Calculated properties

## (110) chalcopyrite InGaP₂ surface
r²SCAN+rVV10 results
surface energy per unit area: 0.9 J/m²

## (310) Cd₂InAsS₂ surface in Cmc2₁, orthorhombic
r²SCAN+rVV10 results
surface energy per unit area: 0.5 J/m²

## Heusler LiAg2Sn in Fm-3m, (111) surface
r²SCAN results
surface energy per unit area: 0.7 J/m²

## Mg6B11N2 in R-3m, (0001) surface
r²SCAN results
surface energy per unit area: 1.6 J/m²